SrNb4O11 [P6322] by r2SCAN shifted to the HSE06 gap → direct absorption edge (α = 1 μm⁻¹) 4.34 eV, theoretical offset of the absorption onset above the band gap 0.14 eV, direct absorption edge (α = 10 μm⁻¹) 4.58 eV, α_dir(589 nm) 0.00 per μm, theoretical maximum power conversion efficiency of a 0.5 μm thick solar cell from direct absorption 0.0 %